Calculated properties

| Crystal | Space group | Case | Functional | Result |
|---|---|---|---|---|
| PtI2 | Cmce | temperature: 300 | Boltzmann equation in r²SCAN+rVV10 | r2SCAN BTE mode-averaged phonon linewidth normalized by frequency at 300 K 2.01 %; coherence fraction κ$_{C}$/(κ$_{P}$ + κ$_{C}$) at 300 K from r2SCAN BTE calculations 8.78 % |
| InBa$_{11}$Sb$_{3}$As$_{6}$ | Iba2, orthorhombic | temperature: 300 | Boltzmann equation in r²SCAN | r2SCAN BTE mode-averaged phonon linewidth normalized by frequency at 300 K 7.16 %; coherence fraction κ$_{C}$/(κ$_{P}$ + κ$_{C}$) at 300 K from r2SCAN BTE calculations 68.57 % |
| Cr2S3 | R-3c | temperature: 300 | Boltzmann equation in r²SCAN | r2SCAN BTE mode-averaged phonon linewidth normalized by frequency at 300 K 0.33 %; coherence fraction κ$_{C}$/(κ$_{P}$ + κ$_{C}$) at 300 K from r2SCAN BTE calculations 0.70 % |
| Zn$_{2}$BaTlKSi$_{2}$Te$_{8}$ | P222, orthorhombic | temperature: 300 | Boltzmann equation in r²SCAN | r2SCAN BTE mode-averaged phonon linewidth normalized by frequency at 300 K 8.03 % |
| Pb$_{8}$LiCs$_{7}$ | C2/c, monoclinic | - | Boltzmann equation in r²SCAN+rVV10 | r2SCAN BTE mode-averaged phonon linewidth normalized by frequency at 300 K 8.81 % |
| Al$_{3}$FeN$_{4}$ | P-43m, cubic | temperature: 300 | Boltzmann equation in r²SCAN | r2SCAN BTE mode-averaged phonon linewidth normalized by frequency at 300 K 0.25 %; coherence fraction κ$_{C}$/(κ$_{P}$ + κ$_{C}$) at 300 K from r2SCAN BTE calculations 0.59 % |
| VMnTb$_{2}$O$_{8}$ | I-4m2, tetragonal | temperature: 300 | Boltzmann equation in r²SCAN+rVV10 | r2SCAN BTE mode-averaged phonon linewidth normalized by frequency at 300 K 2.08 %; coherence fraction κ$_{C}$/(κ$_{P}$ + κ$_{C}$) at 300 K from r2SCAN BTE calculations 3.91 % |
| W$_{6}$VO$_{12}$ | R3, rhombohedral | temperature: 300, grain: 50 | Boltzmann equation in r²SCAN | r2SCAN BTE mode-averaged phonon linewidth normalized by frequency at 300 K 0.97 %; coherence fraction κ$_{C}$/(κ$_{P}$ + κ$_{C}$) at 300 K from r2SCAN BTE calculations 1.02 % |